Computed values

## free-standing (111) slab of polar orthorhombic (Pca21) ZrO2 with 4 cation layers, 4 adsorbed H2O per face in a 46 Å² cell, negative face given 1 H⁺ taken from the positive face, polar direction c
r2SCAN+rVV10 results
remark: not checked against measurements
average bond length of 3-fold coordinated O at the negative polar surface: 2.13 Å
⟨q_Bader⟩ of O bound to 3 cations at the P− face: -1.32 e
average bond length of 4-fold coordinated O at the negative polar surface: 2.18 Å
⟨q_Bader⟩ of O bound to 4 cations at the P− face: -1.34 e
average M–OH bond length for OH attached to 1 metal center at the P− surface: 2.18 Å
mean Bader charge on OH bonded to 1 cation at the negative polar face: -0.69 e

## vacuum-separated HfO2 (111) slab containing 5 cation layers and constructed from the monoclinic structure (space group P21/c), adsorbate density 5 H2O/49 Å² on each face
r2SCAN+rVV10 results
remark: not checked against measurements
⟨dM–O⟩ for surface μ_3-O: 2.10 Å
mean Bader charge qB of μ_3-O at the surface: -1.31 e
⟨dM–O⟩ for surface μ_4-O: 2.17 Å
mean Bader charge qB of μ_4-O at the surface: -1.35 e
average M–OH bond length for surface OH coordinated to 1 cation: 2.14 Å
mean Bader charge qB of surface OH ligands bound to 1 metal centre: -0.69 e

## unsupported (101) nanosheet comprising 5 cationic layers of t-Hf0.5Zr0.5O2 (P42/nmc), pristine surface, alternating planes of hafnium and zirconium, indexed using lattice parameters 3.6, 3.6 and 5.2 Å
r2SCAN+rVV10 results
remark: not checked against measurements
⟨dM–O⟩ for surface μ_3-O: 2.23 Å
mean Bader charge qB of μ_3-O at the surface: -1.34 e
⟨dM–O⟩ for surface μ_4-O: 2.20 Å
mean Bader charge qB of μ_4-O at the surface: -1.33 e